Calculated properties

1. Cd2FeMgO8Sn2 in C2/m, no. 12: r2SCAN+U formation energy -1.89 eV/atom